DFT results

WC run on fluorite-type F2Sr, (111) surface, 10.2 Å film finished: calculated smallest valence-to-conduction band gap at the same k-point = 7.013 eV
PBE run on Sc3In2N5 (space group I4/mmm), (110) surface, 4.6 Å film finished: ionization potential (IP) = 4.1 eV
PBEsol run on Hf2S3SeTe4Zr2, two-dimensional crystal finished: calculated E_g = 0.0 eV
PBE run on chromium iron germanide Cr3Fe3Ge2 (space group P-6m2), neutral Ge monovacancy (site 1 of 2), 24-atom cell, from the pure elements finished: ΔE_f = 2.9 eV